DFT results

Calculations on N incorporated on the O sublattice paired with Y incorporated on the Zr sublattice in ordered Hf0.5Zr0.5O2 (space group Pc) (polar orthorhombic phase, Hf and Zr in alternate (001) planes, charge +2, on the O site with 2 Hf at 2.04 to 2.13 Å and 1 Zr at 2.17 Å, atom: Y with 7 O at 2.14 to 2.98 Å, part of the defect) with r²SCAN ΔSCF (remark: such values missed their lab check, which had only other elements) yield a ΔE_B(Y 3d) relative to Y_Hf (q = -1) of 0.73 eV, an initial-state component of the Y 3d XPS chemical shift, referenced to yttrium substituting for hafnium in the -1 charge state of 0.76 eV and a final-state component of the Y 3d CLS (vs. Y_Hf with q = -1) of -0.03 eV.
Calculations on Ru(CH3NC(CH3)NCH2)(Me-amd)(CO)2 adsorbed on Ru(0001) precovered with 12.6 Si per nm² (1.59 nm² cell, Me-amd: N,N'-dimethylacetamidinate) with RPBE//rev-vdW-DF2 (remark: the same calculation in rev-vdW-DF2 missed its lab check on clean surfaces; the surface itself rearranges; the layer rearranges into a higher form than its reference, and a lower one may exist; an adsorbed state may be short-lived; the layer has a lower arrangement that the search missed; the search may have missed a lower arrangement of the layer) yield a ΔE_form, energy zero set by solid Ru and CH4, NH3, H2O and H2 gases of 15.64 eV.
With DFT-r2SCAN, we obtain for an additional Ar atom in a-Ta2N (in one cell, at the most stable site, with nearby atoms N 2.71, N 2.72, Ta 2.74, N 2.81, Ta 2.82, Ta 2.86, N 2.92, N 2.97, Ta 3.17, Ta 3.30, Ta 3.38, Ta 3.47 Å away, without zero-point energy) (remark: not checked against measurements; the glass itself settled at a site, which makes this unsure; a learned potential made the glass) a dissolution energy at the most stable site per atom, from Ar gas of 3.61 eV.
With r²SCAN+rVV10, we obtain for the band of the antisymmetric N-C stretch of CH3 bonded to N (3 modes per cell) at the reacting site after the step O-H* + Hf(NMe2)4 → O-Hf(NMe2)3* + HNMe2 on hydroxylated MgO(111) surface (13.1 bridging OH/nm²) (slab model with a cell area of 0.9 nm²) (remark: the product may have lower forms) a ⟨d⟩ of the stretching bonds of 1.446 Å and an interatomic force constant along the bond axis, from the Cartesian Hessian of 20.1 eV/Å².
With DD-PBE0 on HSE06 geometries, we obtain for Sc incorporated on the Hf sublattice paired with Ta incorporated on the Hf sublattice in HfO2 (space group Pca21) (-1 charge state, S = 1/2, symmetry close to C1) (remark: the electron may be partly the host's own) a total spin population on the Hf atoms of 0.06 electrons, a total spin population on the O atoms of 0.23 electrons, a total spin population on the Sc atoms of 0.00 electrons and a total spin population on the Ta atoms of 0.70 electrons.
With HSE06 on r²SCAN+rVV10 geometries, we obtain for HfS2 (P-3m1) with P on 2.08% of the S sites (6.2×10²⁰ cm⁻³) (layered bulk crystal, periodic neutral dopants, pristine r2SCAN+rVV10 cell, no SOC) (remark: not checked against measurements) a computed energy gap of the pure host crystal of 1.855 eV and a computed eigenvalue gap between occupied and empty bands of the doped system on the k-mesh used of 0.803 eV.
Calculations on Ni(CH2CHCH2)Cp adsorbed on Al/Ni-terminated NiAl(110) precovered with 22.4 Ni per nm² (0.94 nm² cell) with optB88-vdW//rev-vdW-DF2 (remark: the same calculation in rev-vdW-DF2 missed its lab check on clean surfaces; it binds differently on the clean surface) yield a shift in adsorption energy vs. the clean surface (positive if weaker) of -2.63 eV.
With rev-vdW-DF2, we obtain for a bilayer of HfSSe (S-Hf-Se from the bottom) on HfSSe (Se-Hf-S from the bottom) in AcB AcB stacking (stacking notation starts at the bottom, capitals mark anions) (remark: not checked against measurements) an E_v vs. top-surface vacuum level of -5.894 eV and an E_C − E_vac,top of -5.260 eV.